First-principles data

formula, symmetry, case, method, remark, result
Al₄Cd, R3̄m, +2% axial strain in the [112̄0] direction, r2SCAN, doubtful, "near-Fermi-level density of states (DOS, window half-width ≈ 0.2 eV) 0.399 states/eV per atom"
ZrN, P6₃/mmc, "(112̄0) in-plane biaxial strain of -1.5%, no out-of-plane cell relaxation", r2SCAN, -, "near-Fermi-level density of states (DOS, window half-width ≈ 0.2 eV) 0.248 states/eV per atom; strain energy 11.67 meV per atom; mean in-plane normal stress in the tension-positive convention -10.39 GPa"